Computed values

A Ga atom (with a share of the trapped electrons; neighbours O at 1.87, 1.88 and 1.92 Å; nearest metal Ga at 2.39 Å; 1.69 Å from the defect) at an O vacancy (charge 0; the missing O was bonded to 2 Ga and 1 Zn; nearest metals Ga at 1.7 Å, Ga at 1.7 Å, Zn at 2.8 Å, Ga at 3.2 Å and Ga at 3.3 Å) in non-crystalline In–Ga–Zn oxide with [In]:[Ga]:[Zn] = 1:3:2 was studied in DFT (r2SCAN) (remark: a learned potential made the glass), where its defect-induced increase in the s-electron population of the atom's sphere equals 0.10.
Ca<sub>Hf</sub>–Cu<sub>i</sub> in monoclinic hafnium(IV) oxide (space group P2<sub>1</sub>/c) (most stable geometry for each charge state) was studied in DFT (r2SCAN) (remark: not checked against measurements), where its relaxation volume ΔV<sub>rel</sub> of the +1 charge state, Fermi energy at the valence band edge equals 12.7 Å³, its defect relaxation volume in charge state +1 at E<sub>F</sub> = E<sub>CBM</sub> equals 13.6 Å³, its strain derivative of the defect formation energy, dE_f/dε, for biaxial tension in the (001) plane, q = +1, E<sub>F</sub> at the VBM equals -219 meV/% and its ∂E<sub>form</sub>/∂ε for [100] uniaxial loading with free lateral relaxation, tensile strain positive, charge +1, Fermi energy at the VBM equals -123 meV/%.
Within DFT (r2SCAN), Mg-Mo co-doped wurtzite GaN with 6.25% Mg and 2.08% Mo on the cation sites (zero stress, single Ga<sub>44</sub>Mg<sub>3</sub>MoN<sub>48</sub> SQS, lowest-energy unconstrained switching path found, 48 f.u. reversed) (remark: not checked against measurements) is found to have a polarization switching barrier of 101.4 meV per formula unit.
gaseous As2H4 (name: diarsane) was studied in binary-encounter-Bethe (BEB) theory on G0W0 levels//ωB97X-D3(BJ) (remark: not checked against measurements), where its total EI cross section (10 eV) equals 0.237 Å², its total EI cross section (12 eV) equals 0.924 Å², its total EI cross section (15 eV) equals 2.82 Å², its total EI cross section (20 eV) equals 5.50 Å², its total EI cross section (30 eV) equals 8.71 Å² and its total EI cross section (50 eV) equals 10.4 Å².